First-principles data

## HfTeS (space group Cm)
HSE06 hybrid DFT results
calculated band gap: 0.77 eV

## NaCoF₄ (space group P2₁/c)
r2SCAN+U results
density: 3.50 g/cm³
energy above competing phases: -35 meV/atom

## Cs₂NaLaP₂ (space group P4₂/nmc)
r2SCAN meta-GGA results
formation energy: -0.87 eV per atom

## CoF3 (space group Imma)
r2SCAN+U results
density: 3.84 g/cm³
energy above competing phases: 13 meV/atom
measured: CoF3 (phase not stated): density 3.88 g/cm³ (hexagonal crystals)